Computed values

cubic Y2O3 in Ia-3, Al on Y's site next to a vacancy of O, charge +1, C1 symmetry | HSE06 at r2SCAN's lattice | average distance between the defect Al atom and 4 neighboring O atoms: 1.863 angstrom